Computed values

transition-state theory on rev-vdW-DF2//r2SCAN+rVV10 predicts that the reaction [C2H3O2]* + HfCp2Cl2 → Cl* + [C2H3O2]Hf(C5H5)2Cl* (HfCp2Cl2 = dichlorobis(cyclopentadienyl)hafnium) at a full inhibitor layer of acetic acid (bound by AcOH → C2H3O2* + ½ H2; 6.7 per nm²) on pristine Cu(111) (A = 1.48 nm², P = 10 Pa) (remark: not checked against measurements; a higher saddle may lie on the way; a surface atom is drawn up, over an unknown barrier; an unconfirmed saddle; the product can fall back, so it assumes a further step that takes 1 s; with estimated vibrations) has a log10(r$_{net}$ / s⁻¹) per site at 150 °C, competing reactions neglected of -22.9, a log10(r$_{net}$ / s⁻¹) per site at 250 °C, competing reactions neglected of -21.3 and a log10(r$_{net}$ / s⁻¹) per site at 350 °C, competing reactions neglected of -20.2.
transition-state theory on rev-vdW-DF2//r2SCAN+rVV10 predicts that the reaction MoO2Cl2 → MoO2Cl* + Cl* at a full inhibitor layer of trimethoxy(propyl)silane (bound by Si(nPr)(OMe)3 → SiC5H13O2* + CH2O* + ½ H2; 2.0 per nm²), less one molecule per cell, on pristine W(110) (A = 1.48 nm², P = 10 Pa) (remark: not checked against measurements; a higher saddle may lie on the way; from a constrained structure, not a true saddle; the reference layer relaxed to a lower form; with estimated vibrations) has a log10(r$_{net}$ / s⁻¹) per site at 250 °C, competing reactions neglected of 4.2, a log10(r$_{net}$ / s⁻¹) per site at 400 °C, competing reactions neglected of 4.2 and a log10(r$_{net}$ / s⁻¹) per site at 550 °C, competing reactions neglected of 4.1.
transition-state theory on HSE06-D3(BJ)//r2SCAN+rVV10 predicts that the reaction N-H* + HfCl4 → N-HfCl3* + HCl at a full inhibitor layer of butanal (bound by butanal → C4H8O*; 0.9 per nm²) on amorphous Si$_3$N$_4$ film surface with NH$_2$ and NH site densities of 4.3 and 4.3 nm⁻², respectively (A = 1.16 nm², P = 10 Pa) (remark: not checked against measurements; from a constrained structure, not a true saddle; its edge-sharing tetrahedra may be unusually reactive; one patch of a glass that a learned potential made; the slab has a lower form; with estimated vibrations) has a log10(r$_{net}$ / s⁻¹) per site at 150 °C, competing reactions neglected of 3.2, a log10(r$_{net}$ / s⁻¹) per site at 250 °C, competing reactions neglected of 4.1 and a log10(r$_{net}$ / s⁻¹) per site at 350 °C, competing reactions neglected of 4.1.
transition-state theory on HSE06-D3(BJ)//r2SCAN+rVV10 predicts that the reaction OH* + Hacac → acac* + H2O (Hacac = acetylacetone (enol)) on methylated amorphous SiO2 (a model of SiOCH), with 2.8 Si-CH3 and 1.4 OH per nm² (1.45 nm² cell, gas at 10 Pa) (remark: r2SCAN+rVV10 missed its lab check on sticking probabilities; a higher saddle may lie on the way; a lower path may exist; one patch of a glass that a learned potential made; the slab may have a lower form) has a log10(r$_{net}$ / s⁻¹) per site at 150 °C, competing reactions neglected of -8.6, a log10(r$_{net}$ / s⁻¹) per site at 250 °C, competing reactions neglected of -7.2, a log10(r$_{net}$ / s⁻¹) per site at 350 °C, competing reactions neglected of -6.3 and a log10(r$_{net}$ / s⁻¹) per site at 450 °C, competing reactions neglected of -5.5.
transition-state theory on rev-vdW-DF2//r2SCAN+rVV10 gives the reaction OH* + EtOH → OEt* + H2O (EtOH = ethanol) on Cu$_2$O(100) with 5.6 bridging OH/nm² (model of native copper oxide) (A = 1.43 nm², P = 10 Pa) (remark: this method missed its lab check on sticking probabilities; a lower path may exist) a log10(r$_{net}$ / s⁻¹) per site at 150 °C, competing reactions neglected of -1.6, a log10(r$_{net}$ / s⁻¹) per site at 250 °C, competing reactions neglected of -1.4, a log10(r$_{net}$ / s⁻¹) per site at 350 °C, competing reactions neglected of -1.2 and a log10(r$_{net}$ / s⁻¹) per site at 450 °C, competing reactions neglected of -1.0.
transition-state theory on r2SCAN+rVV10 gives the reaction Hf(MeCp)2Me(OMe) → C14H19HfO* + H* (by C-H scission, with the H going to the surface's N; Hf(MeCp)2Me(OMe) = methoxo(methyl)bis(methylcyclopentadienyl)hafnium) on clean TiN(100) (A = 1.16 nm², P = 10 Pa) (remark: this method missed its lab check on sticking probabilities; the product can fall back, so it assumes a further step that takes 1 s; with estimated vibrations) a log10(r$_{net}$ / s⁻¹) per site at 150 °C, competing reactions neglected of -11.0, a log10(r$_{net}$ / s⁻¹) per site at 250 °C, competing reactions neglected of -12.1, a log10(r$_{net}$ / s⁻¹) per site at 350 °C, competing reactions neglected of -12.9 and a log10(r$_{net}$ / s⁻¹) per site at 450 °C, competing reactions neglected of -13.4.
transition-state theory on r2SCAN+rVV10 predicts that the reaction HfCp(OMe)3 → Hf(C5H5)(OMe)2* + OMe* (HfCp(OMe)3 = (cyclopentadienyl)trimethoxohafnium) at a full inhibitor layer of acetic acid (bound by AcOH → C2H3O2* + ½ H2; 7.6 per nm²), less one molecule per cell, on pristine Ru(0001) (A = 1.57 nm², P = 10 Pa) (remark: not checked against measurements; a product has no bond to the surface, and might desorb; an unconfirmed saddle; the inhibitors move aside, over an unknown barrier; the product can fall back, so it assumes a further step that takes 1 s; with estimated vibrations) has a log10(r$_{net}$ / s⁻¹) per site at 150 °C, competing reactions neglected of -16.5, a log10(r$_{net}$ / s⁻¹) per site at 250 °C, competing reactions neglected of -14.8 and a log10(r$_{net}$ / s⁻¹) per site at 350 °C, competing reactions neglected of -15.4.
transition-state theory on ωB97M-V//r2SCAN+rVV10 predicts that the reaction HfCl4 → HfCl3* + Cl* at a full inhibitor layer of iodoethane (bound by EtI → C2H5* + I*; 1.7 per nm²), less one molecule per cell, on amorphous HfO2 with 6.7 OH per nm² (1.19 nm² cell, gas at 10 Pa) (remark: not checked against measurements; one patch of a glass that a learned potential made; the product can fall back, so it assumes a further step that takes 1 s; with estimated vibrations) has a log10(r$_{net}$ / s⁻¹) per site at 150 °C, competing reactions neglected of -15.8, a log10(r$_{net}$ / s⁻¹) per site at 250 °C, competing reactions neglected of -12.6 and a log10(r$_{net}$ / s⁻¹) per site at 350 °C, competing reactions neglected of -10.4.
transition-state theory on r2SCAN+rVV10 predicts that the reaction Mo(cht)(CO)3 → Mo(cht)(CO)2* + CO* (Mo(cht)(CO)3 = tricarbonyl(cycloheptatriene)molybdenum) at a full inhibitor layer of butanethiol (bound by BuSH → C4H9S* + ½ H2; 5.9 per nm²) on pristine Mo(110) (A = 1.54 nm², P = 10 Pa) (remark: not checked against measurements; from a constrained structure, not a true saddle; the final products' energy is unknown; the inhibitors move aside, over an unknown barrier; the top may be a constrained point on the way into the layer; with estimated vibrations) has a log10(r$_{net}$ / s⁻¹) per site at 150 °C, competing reactions neglected of -69.2, a log10(r$_{net}$ / s⁻¹) per site at 250 °C, competing reactions neglected of -56.8 and a log10(r$_{net}$ / s⁻¹) per site at 350 °C, competing reactions neglected of -48.4.
transition-state theory on rev-vdW-DF2//r2SCAN+rVV10 gives the reaction AcOH → OAc* + H* (by O-H scission, with further changes of bonds; AcOH = acetic acid) on pristine C54-TiSi$_2$(001) (A = 1.57 nm², P = 10 Pa) (remark: this method missed its lab check on sticking probabilities; assumes that the H is carried off; includes a rearrangement of the surface; its electronic state is in doubt; other bonds change too; the slab has a lower form) a log10(r$_{net}$ / s⁻¹) per site at 150 °C, competing reactions neglected of 4.5, a log10(r$_{net}$ / s⁻¹) per site at 250 °C, competing reactions neglected of 4.5, a log10(r$_{net}$ / s⁻¹) per site at 350 °C, competing reactions neglected of 4.4 and a log10(r$_{net}$ / s⁻¹) per site at 450 °C, competing reactions neglected of 4.4.
transition-state theory on r2SCAN+rVV10 gives the reaction O-H* + HfCpCl3 → O-Hf(C5H5)Cl2* + HCl (HfCpCl3 = trichloro(cyclopentadienyl)hafnium) on amorphous TiO$_2$ film surface with an areal OH density of 4.1/nm² (A = 1.46 nm², P = 10 Pa) (remark: this method missed its lab check on sticking probabilities; one patch of a glass that a learned potential made; with estimated vibrations) a log10(r$_{net}$ / s⁻¹) per site at 150 °C, competing reactions neglected of 4.1, a log10(r$_{net}$ / s⁻¹) per site at 250 °C, competing reactions neglected of 4.1, a log10(r$_{net}$ / s⁻¹) per site at 350 °C, competing reactions neglected of 4.1 and a log10(r$_{net}$ / s⁻¹) per site at 450 °C, competing reactions neglected of 4.0.
transition-state theory on rev-vdW-DF2//r2SCAN+rVV10 predicts that the reaction SiMe3(NMe2) → SiC5H15N(H)* (in which the surface's O-H bond parts, with what it took from the surface in brackets; SiMe3(NMe2) = (dimethylamino)trimethylsilane) on disordered RuO$_2$ layer on Ru(0001), with 3.8 OH per nm² (a model of ruthenium's native oxide) (A = 1.57 nm², P = 10 Pa) (remark: this method missed its lab check on sticking probabilities; includes a change of the surface's moments; includes a rearrangement of the surface; its electronic state is in doubt; no saddle was found; one patch of a glass that a learned potential made; the product can fall back, so it assumes a further step that takes 1 s) has a log10(r$_{net}$ / s⁻¹) per site at 150 °C, competing reactions neglected of 0.4, a log10(r$_{net}$ / s⁻¹) per site at 250 °C, competing reactions neglected of -2.3, a log10(r$_{net}$ / s⁻¹) per site at 350 °C, competing reactions neglected of -4.2 and a log10(r$_{net}$ / s⁻¹) per site at 450 °C, competing reactions neglected of -5.5.